A neutral Zr vacancy (site 2 of 2) in Zr2Ti2NbN5 in R3m (40-atom cell) was studied in r²SCAN (remark: doubtful: the cells may differ in a second way, such as a distortion that only some of them made, so their differences needn't come from the stated change), where its density of states within about 0.4 eV of the Fermi energy equals 0.344 states/eV per atom.
Within TM, a C_N center in Hf₂ZrAgN in P2/m, #10 (1 in 6) is found to have a density of states within about 0.4 eV of the Fermi energy of 0.519 states/eV per atom.
Within HSE06, a neutral Cᵢ center in VNi₂Si₃ in P-4m2, #115 (24-atom cell) is found to have a density of states within about 0.4 eV of the Fermi energy of 0.333 states/eV per atom.
YMo₄Cu₃O₁₂ in Im-3, #204 was studied in HSE03, where its density of states within about 0.4 eV of the Fermi energy equals 0.411 states/eV per atom.
MnGaGe in P4/nmm, #129 was studied in TASK, where its density of states within about 0.4 eV of the Fermi energy equals 0.383 states/eV per atom, its spin polarization around the Fermi energy equals -23.09 % and its largest on-site spin moment equals 3.240 Bohr magnetons. In the lab, it shows an ordered moment of 1.66 μB (Cu2Sb type, for Mn, M(I) site).
A neutral Mg vacancy (next to 7 Ag and 1 Au) in Mg3AuAg2 in P-3m1 (36-atom cell) was studied in HSE06, where its density of states within about 0.4 eV of the Fermi energy equals 0.246 states/eV per atom.
Within v2-sregTM, a neutral Si_Cu center (6-fold site) in CaCu₆Si₂ in P4/mmm, #123 (36-atom cell) is found to have a density of states within about 0.4 eV of the Fermi energy of 0.300 states/eV per atom.
Within HISS, CoAlSi in F-43m is found to have a density of states within about 0.4 eV of the Fermi energy of 0.458 states/eV per atom.
Within r²SCAN, a neutral Nᵢ center in ordered Sr₁.₅Ca₀.₅Zn in P4/mmm, #123 (24-atom cell) is found to have a density of states within about 0.4 eV of the Fermi energy of 0.721 states/eV per atom.
Within HSE06, a neutral Cu-on-Ti antisite (next to 8 Al and 4 Ti) in Ti5Cu2Al3 in P-1 (30-atom cell) is found to have a density of states within about 0.4 eV of the Fermi energy of 0.619 states/eV per atom.
BaIr₈P₄ in P-1, #2 was studied in HSE06, where its density of states within about 0.4 eV of the Fermi energy equals 0.291 states/eV per atom.
Pt substituting for Ni in Zr4NiP in P4/mcc (25% Pt) was studied in LDA, where its density of states within about 0.4 eV of the Fermi energy equals 0.934 states/eV per atom.
Within r²SCAN, a neutral Hᵢ center in Co₈Pt in I4/mmm, #139 (27-atom cell) is found to have a density of states within about 0.4 eV of the Fermi energy of 0.784 states/eV per atom, a spin polarization around the Fermi energy of -68.79 %, a total magnetic moment per cell of 46.19 Bohr magnetons and a largest on-site spin moment of 2.003 Bohr magnetons.
ordered Hf₀.₂₅Zr₀.₅Ti₀.₂₅N in P-6m2, #187 was studied in vdW-DF3-opt1, where its density of states within about 0.4 eV of the Fermi energy equals 0.297 states/eV per atom.
Within r2SCAN+SOC, a P_Si center (site 4 of 4) in WSi₄C₅ in R3m, #160 (1 in 16) (remark: doubtful: the cells may differ in a second way, such as a distortion that only some of them made, so their differences needn't come from the stated change) is found to have a density of states within about 0.4 eV of the Fermi energy of 0.207 states/eV per atom.
Within LDA, a Cu_Co center in CoWP₂ in P6₃/mmc, #194 (1 in 8) is found to have a density of states within about 0.4 eV of the Fermi energy of 0.385 states/eV per atom.
Within HSE06, a S_N center (next to 1 Hf and 5 Ti) in ordered Hf₀.₅Ti₂.₅N₂ in P-1, #2 (1 in 12) is found to have a density of states within about 0.4 eV of the Fermi energy of 0.397 states/eV per atom.
Within r²SCAN, As substituting for Bi (site 1 of 3) in La6SbBi5 in C2/m (1 in 15) is found to have a density of states within about 0.4 eV of the Fermi energy of 0.133 states/eV per atom.
Within r2SCAN+SOC, BaPtZn3 in I4mm is found to have a density of states within about 0.4 eV of the Fermi energy of 0.482 states/eV per atom.
Ni₃GeSi₂ in P2₁/m, #11 was studied in PBEsol, where its density of states within about 0.4 eV of the Fermi energy equals 0.316 states/eV per atom.
Within BEEF-vdW, a W_Ta center in A15 Ta₃Sn (1 in 24) is found to have a density of states within about 0.4 eV of the Fermi energy of 0.958 states/eV per atom.
Within optPBE-vdW, a neutral V_Ga center in MgLaCuGa in F-43m, #216 (32-atom cell) is found to have a density of states within about 0.4 eV of the Fermi energy of 0.496 states/eV per atom.
A Ga_Si center in CaAlSi in I4₁md, #109 (1 in 10) was studied in HSE06, where its density of states within about 0.4 eV of the Fermi energy equals 0.301 states/eV per atom.
Within r²SCAN, Ni₃Au₂CuSn₂ in Pm, #6 is found to have a density of states within about 0.4 eV of the Fermi energy of 0.525 states/eV per atom.